DFT results

According to PW91, tetragonal Bi2MgPb (P4/mmm, no. 123) (+2.4% (001) biaxial strain) has a computed band gap of 0.0 eV.
As measured, SiC (hexagonal (α)) has a shear modulus of 192 GPa (ceramic, 293 K, high purity, hot-pressed powder). As measured, SiC (α, P63mc) has a Young's modulus of 414 GPa (ceramic). At the GFN1-xTB (tight binding) level, 2H-carborundum (P63mc, no. 186) shows a shear modulus (Hill average) of 132.9 GPa, a Young's modulus (Hill average) of 327.2 GPa, an elastic constant C11 of 396.5 GPa, an elastic constant C12 of 121.9 GPa, an elastic constant C13 of 80.01 GPa and an elastic constant C33 of 469.4 GPa.
At the PBEsol level, TlInSSe (P4/mmm) (at 2 GPa) shows a density of states within about 0.2 eV of the Fermi level of 0.456 states/eV per atom and a mean Fermi velocity of 7.823 10⁵ m/s.
Experimentally, unstrained MgBr2 (P-3m1) has a band gap of 8.2 eV. At the LDA level, CdI2-type magnesium dibromide (+0.5% (0001) biaxial strain) shows a computed smallest direct gap of 3.565 eV.
According to rev-vdW-DF2, rhombohedral BInN2 (R3m, no. 160) has a mean electron effective mass of 0.11 m_e.
According to PET-OMat-S (machine-learned potential), tetragonal Cu2Na2SeTe (P4mm, no. 99) has a lowest optical phonon at the zone centre (negative if imaginary) of -25.69 cm⁻¹.
In the lab, Sn (I41/amd) shows a Knoop hardness of 7.2 kgf/mm² (polycrystal, 50 g load) and a transverse speed of sound of 1670 m/s (298 K, rolled). In the lab, Sn (beta (white tin), I41/amd) shows a Poisson's ratio of 0.33. In the lab, Sn (phase not stated) shows a Debye temperature of 200 K (metallic tin). In the lab, Sn (white, I41/amd) shows a longitudinal speed of sound of 3.3 km/s (298 K). According to optB86b-vdW, hexagonal diamond elemental tin (P63/mmc, no. 194) has an elastic constant C44 of 17.00 GPa, a Poisson's ratio (Hill average) of 0.272, a Vickers hardness (empirical estimate) of 3.222 GPa, a longitudinal speed of sound in a polycrystal of 3.517 km/s, a transverse speed of sound in a polycrystal of 1.968 km/s and an elastic Debye temperature of 197.9 K.
At the HSE06 level, a sheet of BiSScTe2 (remark: doubtful) shows an ionization energy of 6.3 eV.